Simulation summary

TiMoCu in P4/nmm, (100) surface, 7.8 Å film / HSE06 / density of states N(E) averaged over approximately E_F ± 0.2 eV: 0.683 states/eV per atom
Mg2CdZnSe4 in Cm, no. 8, (010) surface plane, 4.2 Å film / HISS / calculated E_g (direct): 4.006 eV